First-principles data

harmonic transition-state theory on RPBE//rev-vdW-DF2 gives the reaction Co(CH₂CHCH₂)(CO)₃* → Co(CO)₃* + CH₂CHCH₂* on the Co/Si termination of CoSi(100) precovered by CH₃ at 5.1 per nm² (surface cell area 1.56 nm²) (remark: the barrier may be too high, as the path starts above the reactants' lowest state; may be too fast, as any rise to the separated fragments isn't counted; the reactant is unbound in this method, so this means little) a log10 of the forward rate constant in s⁻¹ (200 °C) of -6.7, a log10 of the forward rate constant in s⁻¹ (300 °C) of -3.3 and a log10 of the forward rate constant in s⁻¹ (400 °C) of -0.8.
r2SCAN predicts that a Sn substitutional on Ga adjacent to a Be substitutional on Ga (Sn_Ga–Be_Ga) in GaAs (gallium(III) arsenide) (lowest-energy structure taken separately for each charge) has a lowest principal value of the elastic dipole (positive if it expands the crystal) (charge 0) of -0.6 eV, a middle principal value of the elastic dipole (positive if it expands the crystal) (charge 0) of -0.6 eV and a highest principal value of the elastic dipole (positive if it expands the crystal) (charge 0) of -0.5 eV.